Relaxed structures from a DFT study of Mg on Al's site at the perfect basal screw dislocation in AlN (P63mc)

They can include metastable forms and reference structures, such as a clean host or a free molecule. Learned potentials proposed many of the starting structures, and made any amorphous part.

The defect in the dipole's cell (Al287MgN288, charge +1, net moment 2 μB), relaxed in r2SCAN:
576
Lattice="16.2484 -14.9327 1.5532 16.1962 14.9327 -1.5536 0 0 12.4276" pbc="T T T"
N 22.728 7.173 -0.662
Al 10.132 7.77 -0.602
Al 20.935 7.77 -0.477
N 20.94 9.666 -0.459
Al 11.935 10.246 -0.458
N 20.944 4.699 -0.358
Al 11.944 5.288 -0.385
N 11.928 7.187 -0.44
N 17.331 7.179 -0.365
Al 15.536 7.768 -0.36
N 15.538 9.664 -0.365
Al 17.333 10.254 -0.36
N 15.542 4.691 -0.274
Al 17.333 5.285 -0.283
N 17.328 12.15 -0.294
Al 15.538 12.737 -0.273
N 11.927 2.196 -0.158
Al 20.919 2.817 -0.177
N 17.323 2.198 -0.1
Al 15.531 2.793 -0.121
N 15.557 -0.295 0.128
Al 17.34 0.3 0.111
Al 29.091 2.792 0.145
N 20.961 -0.285 0.212
Al 11.956 0.293 0.163
N 25.58 2.058 0.243
N 3.778 2.202 0.175
N 17.348 -2.782 0.297
Al 15.554 -2.193 0.271
N 11.961 -2.796 0.359
Al 20.945 -2.201 0.398
N 10.198 -0.305 0.354
Al 22.733 0.273 0.357
Al 10.175 -2.19 0.503
Al 7.444 2.794 0.514
N 10.163 -5.271 0.621
Al 22.754 -4.672 0.629
N 22.745 -2.759 0.604
N 7.441 4.692 0.578
Al 25.447 5.27 0.583
N 26.382 -5.255 0.924
Al 6.538 -4.673 0.93
N 9.215 7.182 0.936
Al 23.644 7.755 0.87
N 6.526 -2.775 0.957
Al 26.393 -2.2 1.029
N 23.666 4.713 0.964
Al 9.226 5.278 0.951
N 20.026 7.18 1.094
Al 12.839 7.77 1.12
N 12.839 9.666 1.102
Al 20.03 10.253 1.112
N 28.176 -2.783 1.183
Al 4.736 -2.198 1.167
N 26.407 -0.271 1.173
N 9.179 2.193 1.236
N 12.849 4.693 1.196
Al 20.023 5.289 1.198
N 14.633 7.181 1.194
Al 18.231 7.77 1.18
N 18.235 9.664 1.185
Al 14.637 10.25 1.188
Al 6.483 0.327 1.298
N 18.234 4.693 1.279
Al 14.64 5.283 1.262
N 14.633 12.146 1.263
Al 18.232 12.739 1.267
N 4.722 -0.301 1.366
N 31.782 -0.298 1.421
Al 1.126 0.299 1.449
Al 28.198 0.289 1.37
N 14.626 2.198 1.447
N 20.009 2.198 1.407
Mg 23.766 2.666 1.427
Al 12.839 2.797 1.38
Al 18.218 2.796 1.431
N 14.668 -12.743 1.651
Al 18.247 -12.135 1.687
N 12.871 -0.3 1.732
N 18.247 -0.296 1.689
Al 14.649 0.297 1.662
Al 20.026 0.305 1.723
N 28.177 2.186 1.687
N 18.258 -10.236 1.832
Al 14.673 -9.65 1.838
N 14.656 -2.787 1.839
Al 18.246 -2.196 1.844
Al 4.685 2.809 1.772
N 12.879 -10.251 1.896
Al 20.049 -9.639 1.923
N 14.657 -7.757 1.908
Al 18.251 -7.164 1.927
N 18.253 -5.269 1.922
Al 14.657 -4.681 1.915
N 20.038 -2.791 1.941
Al 12.864 -2.195 1.885
Al 9.222 0.278 1.899
N 6.439 2.18 1.933
Al 26.442 2.822 1.886
N 20.048 -7.744 2.014
Al 12.864 -7.165 1.978
N 12.864 -5.276 1.995
Al 20.046 -4.687 1.997
N 23.706 -0.271 1.996
N 9.238 -2.779 2.101
N 26.387 4.683 2.089
Al 6.506 5.274 2.121
N 9.247 -7.766 2.158
Al 23.669 -7.165 2.234
N 23.676 -5.255 2.204
Al 9.248 -4.678 2.191
Al 23.668 -2.188 2.176
N 7.456 -5.274 2.458
Al 25.469 -4.674 2.464
N 25.458 -2.756 2.544
Al 7.456 -2.186 2.499
Al 22.714 5.257 2.548
N 22.727 7.159 2.453
Al 10.132 7.767 2.505
N 10.157 4.69 2.551
Al 20.932 7.765 2.631
N 20.941 9.662 2.648
Al 11.935 10.246 2.65
N 3.825 -2.784 2.721
N 7.502 -0.291 2.706
Al 11.944 5.287 2.721
N 11.929 7.186 2.666
N 17.329 7.18 2.742
Al 15.535 7.768 2.747
N 15.537 9.664 2.74
Al 17.333 10.253 2.747
Al 29.092 -2.198 2.769
Al 25.433 0.282 2.761
Al 10.153 2.802 2.777
N 15.539 4.691 2.832
N 20.923 4.691 2.755
Al 17.329 5.285 2.824
N 17.328 12.149 2.812
Al 15.538 12.737 2.833
N 29.093 -0.301 2.912
N 11.928 2.195 2.948
N 2.029 -0.296 2.977
Al 3.812 0.311 2.967
Al 30.881 0.291 2.991
N 22.541 2.093 2.979
N 17.314 2.196 3.005
Al 15.525 2.793 2.985
Al 20.861 2.791 2.966
N 17.349 -12.735 3.217
Al 15.566 -12.142 3.224
N 15.552 -0.296 3.234
Al 17.335 0.297 3.217
N 20.908 -0.339 3.323
Al 11.956 0.293 3.27
N 3.778 2.202 3.283
N 25.359 2.201 3.333
Al 29.082 2.797 3.268
N 15.566 -10.246 3.377
Al 17.358 -9.647 3.393
N 17.346 -2.786 3.403
Al 15.553 -2.194 3.378
Al 22.662 0.286 3.449
N 20.958 -10.224 3.476
Al 11.982 -9.641 3.478
N 11.956 -7.754 3.539
N 17.351 -7.753 3.472
Al 15.557 -7.164 3.464
N 15.556 -5.271 3.469
Al 17.349 -4.681 3.467
N 11.961 -2.797 3.466
Al 20.933 -2.221 3.506
N 10.198 -0.306 3.46
Al 20.957 -7.166 3.586
N 20.961 -5.265 3.569
Al 11.959 -4.688 3.557
Al 10.175 -2.191 3.609
Al 7.445 2.793 3.62
Al 10.159 -7.169 3.7
N 10.162 -5.274 3.728
Al 22.753 -4.676 3.736
N 22.74 -2.771 3.711
N 7.441 4.691 3.685
Al 25.435 5.271 3.701
N 22.753 -7.756 3.761
N 26.383 -5.261 4.03
Al 6.537 -4.673 4.035
N 9.215 7.179 4.043
Al 23.642 7.763 3.979
N 6.525 -2.775 4.063
Al 26.397 -2.19 4.15
N 23.656 4.664 4.096
Al 9.226 5.276 4.058
N 20.023 7.183 4.203
Al 12.839 7.767 4.227
N 12.841 9.661 4.208
Al 20.03 10.252 4.218
N 28.181 -2.791 4.292
Al 4.736 -2.198 4.274
N 26.411 -0.296 4.289
N 9.18 2.193 4.343
Al 23.6 2.766 4.279
N 12.848 4.692 4.303
Al 20.016 5.292 4.305
N 14.633 7.18 4.301
Al 18.228 7.771 4.287
N 18.234 9.665 4.292
Al 14.637 10.249 4.294
Al 6.484 0.327 4.404
N 18.225 4.695 4.388
Al 14.639 5.283 4.369
N 14.635 12.145 4.37
Al 18.232 12.738 4.373
N 4.723 -0.301 4.473
N 31.783 -0.298 4.526
Al 28.181 0.288 4.481
N 19.951 2.186 4.542
Al 12.837 2.796 4.488
Al 18.189 2.796 4.549
Al 1.126 0.299 4.556
N 14.624 2.197 4.556
N 14.66 -12.741 4.759
Al 18.247 -12.135 4.795
N 12.869 -0.3 4.839
N 18.228 -0.305 4.801
Al 14.647 0.296 4.77
Al 20.004 0.296 4.824
N 28.138 2.191 4.787
N 18.258 -10.236 4.939
Al 14.671 -9.649 4.947
N 14.655 -2.788 4.947
Al 4.686 2.809 4.878
Al 26.365 2.801 4.946
N 12.877 -10.247 5.004
Al 20.049 -9.64 5.03
N 14.657 -7.756 5.016
Al 18.251 -7.164 5.035
N 18.251 -5.27 5.029
Al 14.656 -4.682 5.023
Al 12.863 -2.196 4.992
Al 18.24 -2.201 4.953
Al 9.223 0.278 5.006
N 6.439 2.18 5.04
N 20.047 -7.745 5.122
Al 12.864 -7.164 5.087
N 12.863 -5.275 5.103
Al 20.045 -4.689 5.108
N 20.033 -2.796 5.059
N 23.712 -0.299 5.092
N 9.238 -2.778 5.207
N 26.378 4.678 5.197
Al 6.506 5.273 5.228
N 9.238 -7.768 5.267
Al 23.669 -7.169 5.34
N 23.675 -5.263 5.31
Al 9.248 -4.677 5.297
Al 23.67 -2.197 5.28
N 7.455 -5.27 5.564
Al 25.469 -4.681 5.57
Al 7.456 -2.186 5.605
N 22.727 7.169 5.56
Al 10.134 7.763 5.611
N 25.458 -2.776 5.655
N 10.157 4.69 5.659
Al 22.719 5.275 5.657
Al 20.932 7.77 5.738
N 3.826 -2.785 5.827
N 7.502 -0.291 5.813
Al 11.944 5.285 5.829
N 11.93 7.183 5.773
N 15.538 9.663 5.847
N 20.94 9.665 5.755
Al 11.937 10.24 5.755
Al 29.094 -2.2 5.872
Al 25.438 0.266 5.856
N 22.632 2.165 5.932
Al 10.153 2.802 5.885
N 15.537 4.691 5.94
N 20.928 4.697 5.857
Al 17.327 5.287 5.933
N 17.329 7.181 5.851
Al 15.535 7.768 5.854
Al 17.333 10.253 5.853
N 17.33 12.149 5.918
Al 15.539 12.736 5.938
N 29.097 -0.302 6.014
Al 20.879 2.798 6.036
N 2.03 -0.296 6.083
Al 3.812 0.311 6.074
Al 30.881 0.293 6.095
N 11.928 2.195 6.056
N 17.301 2.196 6.124
Al 15.519 2.793 6.097
N 17.347 -12.735 6.323
Al 15.563 -12.141 6.331
N 15.547 -0.297 6.344
Al 17.328 0.298 6.327
N 20.932 -0.311 6.421
Al 11.956 0.293 6.377
N 3.779 2.202 6.389
Al 29.064 2.792 6.359
N 15.566 -10.245 6.484
Al 17.358 -9.647 6.5
N 17.343 -2.786 6.514
Al 15.55 -2.194 6.486
Al 22.691 0.315 6.507
N 25.387 2.186 6.485
N 20.958 -10.224 6.583
Al 11.97 -9.648 6.586
N 11.953 -7.756 6.645
N 17.351 -7.752 6.58
Al 15.557 -7.164 6.571
N 15.556 -5.271 6.577
Al 17.348 -4.681 6.575
N 11.961 -2.796 6.573
Al 20.943 -2.208 6.609
N 10.198 -0.305 6.567
Al 20.957 -7.167 6.694
N 20.961 -5.268 6.677
Al 11.958 -4.687 6.664
Al 10.175 -2.19 6.716
Al 7.445 2.793 6.728
Al 10.158 -7.167 6.805
N 10.162 -5.272 6.833
Al 22.753 -4.679 6.84
N 22.74 -2.777 6.818
N 7.441 4.691 6.793
Al 25.447 5.278 6.804
N 22.753 -7.758 6.869
N 26.386 -5.269 7.137
Al 6.537 -4.671 7.142
Al 23.644 7.77 7.084
N 6.525 -2.773 7.17
Al 26.401 -2.203 7.248
N 23.666 4.685 7.197
Al 9.226 5.276 7.166
N 9.216 7.179 7.151
Al 23.662 2.794 7.298
N 20.025 7.184 7.31
Al 12.84 7.765 7.334
N 12.843 9.66 7.317
Al 20.029 10.255 7.326
N 28.186 -2.797 7.397
Al 4.735 -2.198 7.38
N 26.425 -0.312 7.386
N 12.848 4.692 7.412
Al 20.02 5.293 7.408
N 14.634 7.179 7.409
Al 18.23 7.772 7.395
N 18.234 9.666 7.399
Al 14.639 10.247 7.401
Al 6.483 0.327 7.511
N 9.179 2.193 7.451
N 18.232 4.694 7.494
Al 14.64 5.283 7.478
N 14.639 12.143 7.476
Al 18.232 12.739 7.48
N 4.723 -0.301 7.58
N 31.786 -0.298 7.63
Al 28.19 0.282 7.582
N 19.987 2.195 7.631
Al 12.837 2.796 7.598
Al 18.207 2.796 7.648
Al 1.128 0.3 7.661
N 14.624 2.198 7.669
N 14.652 -12.739 7.861
Al 18.249 -12.134 7.9
N 12.869 -0.3 7.948
N 18.239 -0.299 7.905
Al 14.646 0.297 7.88
Al 20.016 0.304 7.923
N 28.156 2.183 7.897
N 18.259 -10.235 8.046
Al 4.686 2.809 7.985
Al 26.392 2.801 8.044
N 12.874 -10.249 8.109
Al 14.667 -9.651 8.052
Al 20.05 -9.639 8.137
N 14.656 -7.757 8.123
Al 18.252 -7.162 8.142
N 18.253 -5.267 8.137
Al 14.656 -4.682 8.13
N 14.655 -2.787 8.056
Al 12.863 -2.195 8.1
Al 18.244 -2.197 8.058
Al 9.223 0.278 8.113
N 6.439 2.18 8.147
N 20.048 -7.745 8.23
Al 12.863 -7.165 8.192
N 12.863 -5.275 8.21
Al 20.047 -4.683 8.212
N 20.038 -2.786 8.163
N 23.724 -0.296 8.184
N 9.239 -2.777 8.315
N 26.385 4.678 8.303
Al 6.506 5.275 8.335
N 9.241 -7.761 8.375
Al 23.669 -7.17 8.447
N 23.675 -5.264 8.417
Al 9.249 -4.675 8.404
Al 23.675 -2.196 8.374
N 7.456 -5.264 8.67
Al 25.469 -4.686 8.673
Al 7.456 -2.186 8.712
N 22.729 7.176 8.664
Al 10.133 7.766 8.719
N 25.459 -2.782 8.756
N 10.157 4.691 8.767
Al 22.727 5.285 8.754
Al 20.934 7.772 8.844
N 3.825 -2.783 8.934
N 7.502 -0.291 8.92
Al 25.453 0.265 8.928
Al 11.944 5.287 8.937
N 11.929 7.186 8.882
N 20.94 9.667 8.862
Al 11.939 10.239 8.862
Al 29.099 -2.206 8.975
N 22.66 2.173 8.983
Al 10.153 2.803 8.993
N 15.542 4.69 9.048
N 20.937 4.704 8.962
Al 17.333 5.285 9.04
N 17.331 7.18 8.958
Al 15.536 7.768 8.962
N 15.538 9.663 8.955
Al 17.333 10.254 8.961
N 17.33 12.15 9.026
Al 15.539 12.735 9.046
N 29.106 -0.31 9.117
Al 20.905 2.81 9.128
N 2.029 -0.295 9.19
Al 3.812 0.311 9.181
Al 30.888 0.29 9.199
N 11.927 2.196 9.164
N 17.322 2.197 9.23
Al 15.53 2.792 9.204
N 17.349 -12.735 9.426
Al 15.566 -12.141 9.43
Al 17.338 0.299 9.433
N 15.555 -0.295 9.451
N 20.942 -0.303 9.523
Al 11.956 0.294 9.485
N 3.778 2.202 9.496
Al 29.092 2.79 9.453
N 15.566 -10.245 9.589
Al 17.358 -9.646 9.606
N 17.347 -2.782 9.62
Al 15.553 -2.193 9.593
Al 22.696 0.325 9.582
N 25.418 2.184 9.595
N 20.958 -10.224 9.69
Al 11.976 -9.647 9.691
N 17.351 -7.751 9.687
Al 15.557 -7.164 9.677
N 15.557 -5.27 9.684
Al 17.35 -4.679 9.682
N 11.961 -2.796 9.681
Al 20.946 -2.201 9.711
N 10.198 -0.305 9.675
N 11.955 -7.756 9.752
Al 20.957 -7.164 9.8
N 20.962 -5.262 9.783
Al 11.959 -4.687 9.772
Al 10.175 -2.19 9.824
Al 7.444 2.794 9.835
Al 10.161 -7.165 9.912
N 10.162 -5.271 9.941
Al 22.754 -4.676 9.944
N 22.744 -2.769 9.92
N 7.441 4.692 9.899
Al 25.456 5.276 9.906
N 22.753 -7.755 9.977
N 26.385 -5.262 10.247
Al 6.537 -4.67 10.249
Al 23.646 7.768 10.191
N 6.525 -2.772 10.278
Al 26.405 -2.214 10.337
Al 23.706 2.82 10.34
N 23.674 4.696 10.288
Al 9.226 5.278 10.273
N 9.214 7.182 10.258
N 20.026 7.184 10.417
Al 12.84 7.768 10.442
N 12.841 9.664 10.427
Al 20.03 10.255 10.433
N 28.189 -2.799 10.504
Al 4.735 -2.197 10.488
N 26.431 -0.325 10.468
N 12.849 4.693 10.518
Al 20.027 5.294 10.514
N 14.634 7.18 10.516
Al 18.231 7.771 10.502
N 18.235 9.666 10.507
Al 14.639 10.248 10.509
Al 6.483 0.328 10.619
N 9.178 2.193 10.558
N 18.241 4.692 10.601
Al 14.641 5.283 10.584
N 14.636 12.144 10.585
Al 18.232 12.739 10.588
N 4.722 -0.3 10.687
N 31.784 -0.299 10.74
Al 28.205 0.272 10.68
N 20.025 2.197 10.737
Al 12.839 2.797 10.703
Al 1.127 0.299 10.769
N 14.627 2.198 10.772
Al 18.225 2.795 10.757
N 14.671 -12.742 10.964
Al 18.247 -12.135 11.006
N 18.253 -0.294 11.012
Al 14.649 0.298 10.985
Al 20.033 0.305 11.032
N 28.208 2.171 10.99
N 12.871 -0.299 11.054
Al 4.685 2.81 11.092
Al 26.467 2.774 11.106
N 12.877 -10.251 11.215
N 18.258 -10.235 11.152
Al 14.671 -9.65 11.159
Al 20.049 -9.639 11.243
N 14.657 -7.757 11.23
Al 18.253 -7.161 11.248
N 18.256 -5.264 11.243
Al 14.656 -4.681 11.237
N 14.656 -2.787 11.161
Al 12.864 -2.194 11.206
Al 18.247 -2.194 11.165
Al 9.222 0.278 11.221
N 20.048 -7.744 11.336
Al 12.863 -7.166 11.299
N 12.863 -5.276 11.318
Al 20.049 -4.679 11.32
N 20.045 -2.777 11.269
N 23.702 -0.267 11.297
N 6.438 2.181 11.254
N 9.239 -2.776 11.422
N 26.381 4.645 11.412
Al 6.506 5.275 11.442
N 9.247 -7.764 11.483
N 23.675 -5.254 11.525
Al 9.249 -4.674 11.511
Al 23.659 -2.202 11.481
Al 23.668 -7.165 11.555
N 7.458 -5.265 11.777
Al 25.468 -4.677 11.781
Al 7.456 -2.186 11.82
N 25.454 -2.755 11.861
N 10.157 4.691 11.873
Al 22.736 5.274 11.863
N 3.825 -2.783 12.042
N 7.502 -0.291 12.027
Al 25.452 0.21 11.985
N 22.748 2.189 12.047
Al 29.096 -2.203 12.084
Al 10.153 2.803 12.099
N 29.097 -0.307 12.232
N 2.029 -0.295 12.299
Al 3.812 0.311 12.288
Al 30.885 0.29 12.31
N 17.35 -12.735 12.535
Al 15.567 -12.143 12.54
N 15.566 -10.246 12.696
Al 17.358 -9.647 12.713
N 20.958 -10.223 12.797
Al 11.979 -9.653 12.799
N 17.352 -7.752 12.792
Al 15.558 -7.164 12.784
N 15.558 -5.27 12.79
Al 17.35 -4.678 12.788
N 11.953 -7.763 12.86
Al 20.958 -7.164 12.906
N 20.964 -5.263 12.888
Al 11.96 -4.685 12.878
Al 10.161 -7.163 13.019
N 22.753 -7.754 13.082
